crystal; space group; system; method; remark; ΔEf [eV]
Mg3Pd4Sb; R-3m; neutral Mg vacancy (8-fold site), 32-atom cell, from the pure elements; DFT (PBEsol); -; 2.57
Ba2RuAlO6; R-3m; neutral Ba vacancy (site 1 of 2), 40-atom cell, from the pure elements; r2SCAN+D3(BJ); "not the ground state; doubtful: it includes the strain energy of another functional's geometry"; 9.16
Li2SrSnSe4; I-42m, tetragonal; neutral Sr-on-Li antisite defect (Sr_Li), 32-atom supercell, elemental reference states; PET-MAD-S 1.6 (machine-learned potential); -; -1.02
ordered CdS0.625Te0.375; Cm, monoclinic; neutral S vacancy (V_S) (site 2 of 5), 32-atom supercell, elemental reference states; r2SCAN+D4+SOC; doubtful: it includes the strain energy of another functional's geometry; 3.28
Sc2ZrZn; P4/mmm, tetragonal; neutral Zr-on-Zn antisite defect (Zr_Zn), 32-atom supercell, elemental reference states; DFT (PBEsol); -; 2.26
ordered In0.25Ga0.75Sb; Pmm2, orthorhombic; neutral Sb vacancy (V_Sb) (next to 4 Ga), 32-atom supercell, elemental reference states; DFT (PBEsol); -; 3.06
SrCa3Rh; P-1, triclinic; neutral Ca vacancy (V_Ca) (10-fold site), 30-atom supercell, elemental reference states; r2SCAN+SOC; doubtful: it includes the strain energy of another functional's geometry; 1.63
Ti3Ta2NbRu6; P4mm, tetragonal; neutral Ru-on-Ti antisite defect (Ru_Ti) (site 3 of 3), 24-atom supercell, elemental reference states; PET-MAD-S 1.6 (machine-learned potential); -; 2.38
K2TlCl3; Immm; neutral Tl-on-K antisite, 30-atom cell, from the pure elements; HSE06 hybrid DFT; -; 2.03
Fe4Co3Ni; Pmmm, orthorhombic; neutral Fe vacancy (V_Fe) (next to 6 Co and 2 Ni), 32-atom supercell, elemental reference states; DFT (PBEsol); -; 1.53
ordered Cd0.5Zn0.5Se0.75Te0.25; Pm, monoclinic; neutral Te-on-Zn antisite defect (Te_Zn) (site 2 of 4), 32-atom supercell, elemental reference states; HSE06 hybrid DFT; doubtful: it includes the strain energy of another functional's geometry; 3.49
TiNb15; Pm-3m, cubic; neutral Nb vacancy (V_Nb) (site 4 of 4), Nb-rich case, periodic cell with 32 atoms; r2SCAN meta-GGA; -; 2.63